At the DD-PBE0 level, H interstitial in amorphous In-Sb-O (In:Sb = 5:1) (remark: a learned potential made the glass; not checked against measurements; leaves out levels buried in the valence band; some of its traps are shallow in r2SCAN, and may ionise in a larger cell) shows a σ across sites of the filled Kohn–Sham defect level (charge -1), hydroxyl with a trapped electron pair of 0.46 eV.

According to HSE06, oxygen vacancy in amorphous In–W–Zn–O (In:W:Zn = 3:1:2) (remark: a learned potential made the glass; probably too shallow; leaves out levels buried in the valence band; some of its traps are shallow in r2SCAN, and may ionise in a larger cell) has a std. dev. over sites of the occupied defect KS level, charge 0 of 0.52 eV.

At the HISS level, an O vacancy in amorphous In-Ga-Sn oxide (In:Ga:Sn = 4:1:1) (remark: a learned potential made the glass; leaves out levels buried in the valence band; some of its traps are shallow in r2SCAN, and may ionise in a larger cell) shows a std. dev. over sites of the occupied defect KS level, charge 0 of 0.50 eV.